PBEsol run on Pb6SSeTe4 (space group Cm), (100)-plane biaxial strain: -3% finished: energy relative to the unstrained cell = 26.24 meV/atom, mean in-plane stress, positive in tension = -4.803 GPa